| formula | space group | experimental value | theory | remark | heat of formation [eV/atom] |
|---|---|---|---|---|---|
| cubic CIn | Fm-3m, no. 225 | - | rSCAN | - | 1.36 |
| orthorhombic Si₂TaTi | Pmmm, no. 47 | - | PET-OMat-S (machine-learned potential) | - | -0.38 |
| rhombohedral BiInN₂ | R-3m, no. 166 | - | DFT (LDA) | doubtful: it includes the strain energy of another functional's geometry | 0.35 |
| orthorhombic ordered SnS₀.₅Se₀.₅ | Amm2, no. 38 | - | DFT-PBE | doubtful: it includes the strain energy of another functional's geometry | -0.42 |
| monoclinic Al₃As₅Ga₃N | Pm, no. 6 | - | PET-MAD-S 1.6 (machine-learned potential) | - | -0.50 |
| VPdGe | P4/nmm | - | DFT-r2SCAN | - | -0.28 |
| hexagonal Co₆Ge₆Mg | P6/mmm, no. 191 | - | SCAN | doubtful: it includes the strain energy of another functional's geometry | -0.22 |
| hexagonal PtTe | P6₃mc, no. 186 | - | PET-OMat-S (machine-learned potential) | - | -0.11 |
| Sr-åkermanite (MgO₇Si₂Sr₂) | P-42₁m, no. 113 | formation enthalpy -921.74 kcal/mol (298 K) | DFT-PBEsol | - | -3.09 |
| hexagonal Cr₅Hf₄Mn₃ | P6₃/mmc, no. 194 | - | DFT-PBE | - | -0.15 |
| V4C | Pm-3m | - | DFT-PBE | - | -0.14 |
| Sc4GaN5 | C2/m | - | DFT (LDA) | doubtful: it includes the strain energy of another functional's geometry | -1.94 |
| tetragonal Nb₂O₁₀TaV | P4mm, no. 99 | - | PW91 | doubtful: it includes the strain energy of another functional's geometry | -2.53 |
| orthorhombic BaCaO₆Ti₂ | Amm2, no. 38 | - | DFT-PBE | doubtful: it includes the strain energy of another functional's geometry | -3.06 |
| tetragonal BiInPt₂Y | P4/nmm, no. 129 | - | DFT-PBE | doubtful: it includes the strain energy of another functional's geometry | -0.50 |
| tetragonal NbO₈Si₂Y | I-4m2, no. 119 | - | MACE-MPA-0+D3(BJ) (machine-learned potential) | - | -3.06 |